Simulation summary

According to PBEsol at r²SCAN's lattice, N on C's site next to a vacancy of C in 3C-SiC [F-43m] (3C polytype, charge -1, Cs symmetry) has an average distance between the defect N atom and 3 neighboring Si atoms of 1.805 Å.